DFT results

monoclinic Ca7SnGe12O32 [Cm], gap: HSE06, wavelength: 589, thickness: 500
functional: r2SCAN with independent particles and HSE06's gap, at 589 nm
refractive index at 589 nm, if that lies below the direct gap: 1.91
birefringence at 589 nm, if that lies below the direct gap: 0.033

tetragonal NaLiO [P4/nmm], gap: HSE06, wavelength: 589, thickness: 500
functional: r2SCAN with independent particles and HSE06's gap, at 589 nm
refractive index at 589 nm, if that lies below the direct gap: 1.64
birefringence at 589 nm, if that lies below the direct gap: 0.030

trigonal Cs3VMo2(SO4)6 [P-3], gap: HSE06, wavelength: 589, thickness: 500
functional: r2SCAN+U with independent particles and HSE06's gap, at 589 nm
refractive index at 589 nm, if that lies below the direct gap: 1.70
birefringence at 589 nm, if that lies below the direct gap: 0.005

triclinic Sr6Ti4IrNbV12O48 [P-1], gap: G0W0, wavelength: 589, thickness: 500
functional: r2SCAN with independent particles and G0W0's gap, at 589 nm
refractive index at 589 nm, if that lies below the direct gap: 2.22
birefringence at 589 nm, if that lies below the direct gap: 0.111